Crystal; Symmetry; experimental value; Method; Net moment [μB/atom]
Sc2AlCrO6; R3; -; r²SCAN+U; 0.0
TiTaZn2; P4mm; -; DFT-r2SCAN; 0.2
RbZn2MnCl8; P-1; -; r²SCAN+U+rVV10; 0.3
KMnHP3O10; C2/c; -; r²SCAN+U; 0.0
CuF2; Pbcn; -; r²SCAN+U; 0.0
Rh2MnGe; P4/mmm; Rh2MnGe (L2_1, Fm-3m): saturation moment per atom = 1.07 μB; DFT-r2SCAN; 1.2
V5CAs3; P6_3/mcm; -; DFT-r2SCAN; 0.0
Mn3Sn; Fm-3m; -; DFT-r2SCAN; 0.8
AcMn2PaO8; I-4; -; r²SCAN+U; 0.0
Ca10Ge6F; I-42m; -; DFT-r2SCAN; 0.0
La2V2N3; C2/m; -; DFT-r2SCAN; 0.0
Ba2Cr7O14; R-3m; -; r²SCAN+U; 0.8
K3ScPu2S6; C2/m; -; r²SCAN+rVV10; 0.0
BaFeNiP2; I-4m2; -; DFT-r2SCAN; 0.0
AgPtBr2F4; C2/m; -; DFT-r2SCAN; 0.0
La2CoPtO6; R-3; -; r²SCAN+U; 0.0
Cs3LaNp2Te6; C2/m; -; r²SCAN+rVV10; 0.0
Cs2VAs2; Ibam; -; r²SCAN+rVV10; 0.0
Ba4MgZn; P4/mmm; -; DFT-r2SCAN; 0.0
Cs2NiAtO6; C2/m; -; r²SCAN+U; 0.0
Eu3Au; Pnma; -; DFT-r2SCAN; 5.7
Co5ZnAl4; P4/mmm; -; DFT-r2SCAN; 0.0
Rb2CuCl3F; Amm2; -; r²SCAN+rVV10; 0.0
Sc2HfZr; R3m; -; DFT-r2SCAN; 0.0
Cs2CrPu2S6; C2/m; -; r²SCAN+rVV10; 1.1
Ba3LaIr2O9; P6_3/mmc; -; DFT-r2SCAN; 0.1
FeU2S5; C2/c; -; DFT-r2SCAN; 0.0
Rb3MgNi2F9; P-3m1; -; r²SCAN+U; 0.0
KZnVCl6; C2/c; -; r²SCAN+U+rVV10; 0.0
Rb2Cu3F8; C2/m; -; r²SCAN+U; 0.2
Sr4Bi4Mn2Nb4O23; C2/m; -; r²SCAN+U; 0.0
BaPu2O6; P-31m; -; DFT-r2SCAN; 0.7